Computed values

Calculations on lithium substituting for magnesium (4-fold site) in Mg9Si5 (space group P63/m, hexagonal) (1 of 18 replaced) with HSE06 hybrid DFT yield a D(E) averaged from about 0.4 eV below to about 0.4 eV above EF of 0.180 states/eV per atom.